Crystal; Case; Method; Remark; Result
WCl5 adsorbed on bare Si0.5Ge0.5(100), with buckled dimers (p(2×2)); coverage 0.82 per nm², reacted: split into WCl3 (on Ge) and 2 × Cl (on Si), 2 W-Cl bonds opened; r2SCAN+rVV10; "this method missed its lab check; one random arrangement of the alloy; other products may be lower"; adsorption energy with surface reaction, referenced to the gas-phase molecule (exothermic negative) -3.49 eV
freestanding (001)-oriented HfO₂ thin film 6 cation layers thick, cut from the ferroelectric orthorhombic Pca2_1 phase; polar axis c, 1×2 cell, with 2 × (OH⁻ added on the positive face and H⁺ added on the negative face), doped with 2 N for O and 1 O vacancy per 52 Å² cell, dopants in the outermost cation layer at the polarization's negative face; one-shot HSE06 on r2SCAN+rVV10 orbitals and geometries; "the same calculation in r2SCAN+rVV10 missed its lab check; the doped film is only metastable with the dopants in the middle; includes a rearrangement of a face with the dopants in the middle"; energy change on dopant segregation from the middle of the slab (negative if energetically preferred) -1.014 eV per N
otherwise clean Ge(111)-2×2 with adatoms; reaction CH3* + H* → CH4(g) (recombinative desorption) at an adatom and the nearest rest atom (Ge-CH3 and Ge-H), 1.66 nm² cell; RPBE//r2SCAN+rVV10; not checked against measurements; "reaction energy ΔE_r to the isolated products -0.25 eV; ΔE_rxn (adsorbed products, before desorption) -0.19 eV; desorption energy E_des (gaseous product) -0.07 eV"
low quartz (silicon(IV) oxide); S_O-V_O pair, charge -1, spin 1/2, about C1 symmetry, nucleus: Si with 3 O at 1.66 to 1.68 Å and 1 Si at 2.37 Å, 2.37 Å from the atom with the most spin; PBEsol on HSE06 geometries; a lower, rearranged state exists; Voronoi atomic spin population ρ 0.303 electrons